DFT results

- NbP (110) surface [I4₁md], 7.1 Å film: GGA-PBE surface energy 2.19 J/m²
- Janus SnSSe [P3m1], sheet, 4 layers: DFT-LDA electron effective mass 0.35 electron masses
- GeSiO4 [Cmmm]: GGA-PBEsol lattice constant a 6.053 Å, lattice constant b 6.120 Å, lattice constant c 2.779 Å, density 5.313 g/cm³, mean distance to the nearest neighbour 1.806 Å, shortest distance between two atoms 1.795 Å
- NbTi₃Si₄ [Pmmm], neutral Si_{Ti} center (site 1 of 3), 32-atom cell, from the pure elements: GGA-PBE (remark: doubtful: it includes the strain energy of another functional's geometry) formation energy 1.38 eV